* BiNiF5 (C2/c): r2SCAN+U shifted to the HSE06 gap onset of direct absorption at 1 per μm 5.52 eV, theoretical onset above band gap 0.04 eV, onset of direct absorption at 10 per μm 5.93 eV, direct absorption at 589 nm 0.00 per μm, efficiency of an ideal solar cell 0.5 μm thick by direct absorption 0.0 %
* Mg2CoV2O8 (Cmce): r2SCAN+U shifted to the HSE06 gap onset of direct absorption at 1 per μm 3.82 eV, theoretical onset above band gap 0.14 eV, onset of direct absorption at 10 per μm 4.19 eV, direct absorption at 589 nm 0.00 per μm, efficiency of an ideal solar cell 0.5 μm thick by direct absorption 0.2 %
* AgBiCdF6 (P-6): r2SCAN shifted to the HSE06 gap with spin–orbit coupling onset of direct absorption at 1 per μm 4.65 eV, theoretical onset above band gap 0.20 eV, onset of direct absorption at 10 per μm 5.52 eV, direct absorption at 589 nm 0.00 per μm, efficiency of an ideal solar cell 0.5 μm thick by direct absorption 0.0 %
* Na3Ca2TaO6 (Fddd): r2SCAN shifted to the HSE06 gap onset of direct absorption at 1 per μm 6.21 eV, theoretical onset above band gap 0.27 eV, onset of direct absorption at 10 per μm 6.42 eV, direct absorption at 589 nm 0.00 per μm, efficiency of an ideal solar cell 0.5 μm thick by direct absorption 0.0 %
* Cs2MgZnCl6 (R-3m): r2SCAN+rVV10 shifted to the HSE06 gap onset of direct absorption at 1 per μm 5.28 eV, theoretical onset above band gap 0.29 eV, onset of direct absorption at 10 per μm 6.55 eV, direct absorption at 589 nm 0.00 per μm, efficiency of an ideal solar cell 0.5 μm thick by direct absorption 0.0 %
* NiP4O11 (P-1): r2SCAN+U shifted to the HSE06 gap onset of direct absorption at 1 per μm 6.31 eV, theoretical onset above band gap 0.44 eV, onset of direct absorption at 10 per μm 8.71 eV, direct absorption at 589 nm 0.00 per μm, efficiency of an ideal solar cell 0.5 μm thick by direct absorption 0.0 %
* C9H10N4O3 (P-1): r2SCAN+rVV10 shifted to the HSE06 gap onset of direct absorption at 1 per μm 3.98 eV, theoretical onset above band gap 0.08 eV, onset of direct absorption at 10 per μm 4.03 eV, direct absorption at 589 nm 0.00 per μm, efficiency of an ideal solar cell 0.5 μm thick by direct absorption 0.0 %
* LiSO3F (C2/m): r2SCAN+rVV10 shifted to the HSE06 gap onset of direct absorption at 1 per μm 9.24 eV, theoretical onset above band gap 1.06 eV, onset of direct absorption at 10 per μm 9.87 eV, direct absorption at 589 nm 0.00 per μm, efficiency of an ideal solar cell 0.5 μm thick by direct absorption 0.0 %
* NaFe(PO4)F (Pbcn): r2SCAN+U shifted to the HSE06 gap onset of direct absorption at 1 per μm 3.79 eV, theoretical onset above band gap 0.01 eV, onset of direct absorption at 10 per μm 4.00 eV, direct absorption at 589 nm 0.00 per μm, efficiency of an ideal solar cell 0.5 μm thick by direct absorption 0.3 %
* RbNa2PbF8 (P2/m): r2SCAN shifted to the HSE06 gap onset of direct absorption at 1 per μm 4.56 eV, theoretical onset above band gap 0.04 eV, onset of direct absorption at 10 per μm 4.88 eV, direct absorption at 589 nm 0.00 per μm, efficiency of an ideal solar cell 0.5 μm thick by direct absorption 0.0 %
* Mg2Al2Te2Se3 (P-3m1): r2SCAN+rVV10 shifted to the HSE06 gap onset of direct absorption at 1 per μm 3.02 eV, theoretical onset above band gap 0.44 eV, onset of direct absorption at 10 per μm 3.75 eV, direct absorption at 589 nm 0.00 per μm, efficiency of an ideal solar cell 0.5 μm thick by direct absorption 3.4 %
* LaBiO3 (P2_1/m): r2SCAN shifted to the HSE06 gap onset of direct absorption at 1 per μm 4.21 eV, theoretical onset above band gap 0.19 eV, onset of direct absorption at 10 per μm 4.30 eV, direct absorption at 589 nm 0.00 per μm, efficiency of an ideal solar cell 0.5 μm thick by direct absorption 0.0 %
* Zn2Te2O7 (P1): r2SCAN shifted to the HSE06 gap onset of direct absorption at 1 per μm 3.30 eV, theoretical onset above band gap 0.13 eV, onset of direct absorption at 10 per μm 4.04 eV, direct absorption at 589 nm 0.00 per μm, efficiency of an ideal solar cell 0.5 μm thick by direct absorption 2.1 %
* RaAl2S4 (Cccm): r2SCAN+rVV10 shifted to the HSE06 gap onset of direct absorption at 1 per μm 5.01 eV, theoretical onset above band gap 0.13 eV, onset of direct absorption at 10 per μm 5.91 eV, direct absorption at 589 nm 0.00 per μm, efficiency of an ideal solar cell 0.5 μm thick by direct absorption 0.0 %
* Na9Co2O7 (Pca2_1): r2SCAN+U shifted to the HSE06 gap onset of direct absorption at 1 per μm 3.46 eV, theoretical onset above band gap 0.54 eV, onset of direct absorption at 10 per μm 3.67 eV, direct absorption at 589 nm 0.00 per μm, efficiency of an ideal solar cell 0.5 μm thick by direct absorption 1.9 %
* NaPuO2(CO3) (P6_3/mmc): r2SCAN shifted to the HSE06 gap onset of direct absorption at 1 per μm 5.52 eV, theoretical onset above band gap 0.98 eV, onset of direct absorption at 10 per μm 7.43 eV, direct absorption at 589 nm 0.00 per μm, efficiency of an ideal solar cell 0.5 μm thick by direct absorption 0.0 %
* Ag3(PF6)F2 (C222): r2SCAN+rVV10 shifted to the HSE06 gap onset of direct absorption at 1 per μm 3.35 eV, theoretical onset above band gap 0.11 eV, onset of direct absorption at 10 per μm 5.74 eV, direct absorption at 589 nm 0.00 per μm, efficiency of an ideal solar cell 0.5 μm thick by direct absorption 1.9 %
* Bi2PdF8 (C2/m): r2SCAN+rVV10 shifted to the HSE06 gap onset of direct absorption at 1 per μm 3.88 eV, theoretical onset above band gap 0.14 eV, onset of direct absorption at 10 per μm 4.00 eV, direct absorption at 589 nm 0.00 per μm, efficiency of an ideal solar cell 0.5 μm thick by direct absorption 0.1 %
* Cu2CdTe3O8Cl2 (P2/c): r2SCAN+rVV10 shifted to the HSE06 gap onset of direct absorption at 1 per μm 3.90 eV, theoretical onset above band gap 0.02 eV, onset of direct absorption at 10 per μm 4.02 eV, direct absorption at 589 nm 0.00 per μm, efficiency of an ideal solar cell 0.5 μm thick by direct absorption 0.1 %
* Cs3BS3 (P2_1/c): r2SCAN+rVV10 shifted to the HSE06 gap onset of direct absorption at 1 per μm 3.75 eV, theoretical onset above band gap 0.24 eV, onset of direct absorption at 10 per μm 4.48 eV, direct absorption at 589 nm 0.00 per μm, efficiency of an ideal solar cell 0.5 μm thick by direct absorption 0.6 %
* Tm3O4Cl (Cmcm): r2SCAN shifted to the HSE06 gap (remark: 4f levels left out) onset of direct absorption at 1 per μm 6.19 eV, theoretical onset above band gap 0.46 eV, onset of direct absorption at 10 per μm 6.86 eV, direct absorption at 589 nm 0.00 per μm, efficiency of an ideal solar cell 0.5 μm thick by direct absorption 0.0 %
* Tl4Ni7(PO4)6 (Cm): r2SCAN+U shifted to the HSE06 gap onset of direct absorption at 1 per μm 4.33 eV, theoretical onset above band gap 0.09 eV, onset of direct absorption at 10 per μm 4.90 eV, direct absorption at 589 nm 0.00 per μm, efficiency of an ideal solar cell 0.5 μm thick by direct absorption 0.0 %
* MgCdS2 (Pmn2_1): r2SCAN shifted to the HSE06 gap onset of direct absorption at 1 per μm 2.95 eV, theoretical onset above band gap 0.19 eV, onset of direct absorption at 10 per μm 3.91 eV, direct absorption at 589 nm 0.00 per μm, efficiency of an ideal solar cell 0.5 μm thick by direct absorption 5.0 %
* K2La2Ti3O10 (I4/mmm): r2SCAN shifted to the HSE06 gap onset of direct absorption at 1 per μm 4.19 eV, theoretical onset above band gap 0.61 eV, onset of direct absorption at 10 per μm 4.76 eV, direct absorption at 589 nm 0.00 per μm, efficiency of an ideal solar cell 0.5 μm thick by direct absorption 0.1 %